Computed values

At the r2SCAN level, F interstitial in low-density amorphous InGaZnO4 (5.24 g/cm³) (E_F at the CBM, referenced to ½F2) (remark: a learned potential made the glass; not checked against measurements) shows a standard deviation over sites of the formation energy (charge -1) of 0.24 eV.